Simulation summary

Within DD-RSH-CAM, Zr-site Ag (AgZr) in HfZrO<sub>4</sub> (HZO) in P2<sub>1</sub>, monoclinic (chemically ordered alloy) is found to have a luminescence band width at 300 K for capture of an electron by the defect with charge -2 of 0.71 eV. B-site Ag (AgB) in Al<sub>7</sub>BN<sub>8</sub> in Cm, monoclinic (chemically ordered alloy) was studied in DD-RSH-CAM, where its luminescence band width at 300 K for capture of an electron by the defect with charge -1 equals 0.56 eV.